First-principles data

r2SCAN+rVV10 and r2SCAN run on Li3VO4·8H2O (P1) finished: mean LO phonon frequency ωLO = 86 meV
r2SCAN+rVV10 and r2SCAN run on Cd3BeTe4 (P-43m) finished: mean LO phonon frequency ωLO = 23 meV
r2SCAN+rVV10 and r2SCAN run on Sr6Se5 (C2/m) finished: mean LO phonon frequency ωLO = 23 meV
r2SCAN+rVV10 and r2SCAN run on CsSmCdTe3 (Cmcm) finished: mean LO phonon frequency ωLO = 16 meV
r²SCAN run on strontium monoxide (SrO) (P6_3/mmc) finished: mean LO phonon frequency ωLO = 58 meV
r²SCAN run on perovskite BiRhO3 finished: mean LO phonon frequency ωLO = 25 meV
r2SCAN+rVV10 and r2SCAN run on Bi2O2(TeO3) (Aem2) finished: mean LO phonon frequency ωLO = 38 meV
r²SCAN run on AgBiZrS4 (Imma) finished: mean LO phonon frequency ωLO = 31 meV
r²SCAN run on MgZnSi2P4 (I-4) finished: mean LO phonon frequency ωLO = 52 meV
r2SCAN+rVV10 and r2SCAN run on I-copper tungsten sulfide finished: mean LO phonon frequency ωLO = 50 meV
r²SCAN run on beta-trilithium tantalate (C2/c) finished: mean LO phonon frequency ωLO = 81 meV
r2SCAN+rVV10 and r2SCAN run on K2SnAs2S6 (P-3) finished: mean LO phonon frequency ωLO = 29 meV
r²SCAN run on Ca4Mg3H14 (P-62m) finished: mean LO phonon frequency ωLO = 111 meV
r²SCAN run on Sc2Ti2O5Se2 (I4/mmm) finished: mean LO phonon frequency ωLO = 63 meV
r²SCAN run on Er2HfS5 (Pnma) finished: mean LO phonon frequency ωLO = 36 meV
r²SCAN run on yttrium disulfide (YS2) (P2_1/c) finished: mean LO phonon frequency ωLO = 33 meV